B3 C1 V2 W2 in Cm, no. 8 | LDA (remark: doubtful: it includes the strain energy of another functional's geometry) | energy of mixing from VWB2 and VWC2 in the Amm2 structure: 110.1 meV/atom
B1 C1 V1 W1 in Pm, no. 6 | SCAN (remark: doubtful: it includes the strain energy of another functional's geometry) | energy of mixing from VWB2 and VWC2 in the Amm2 structure: 247.4 meV/atom